Hf2ZrRhAu2Al3 (space group Amm2), Sc substituting for Zr, 1 in 4 | rMS-RPBEl | N(E) within ~0.4 eV of E_F: 0.543 states/eV per atom